DFT results

| Formula | System | Functional | Remark | Nearest-neighbour O_ads–Rh_surf distance [Å] | Maximum O-O bond length within the adsorbate [Å] |
|---|---|---|---|---|---|
| O3 on Rh(111) with 6.0 preadsorbed O atoms per nm² | periodic surface cell of 1.01 square nanometres | rev-vdW-DF2 | an adsorbed state may be short-lived; it may split as it lands | 1.96 | 1.41 |